Simulation summary

| compound | symmetry | method | remark | formation energy referenced to the Fd-3m phases of Si3N4 and Ge3N4 [meV/atom] |
|---|---|---|---|---|
| ordered Si1.5Ge1.5N4 | #166 | PBE+D3(BJ) | doubtful: it includes the strain energy of another functional's geometry | -21.75 |
| SiGe2N4 | Imma | PET-OMat-S+D3(BJ) (machine-learned potential) | - | -6.728 |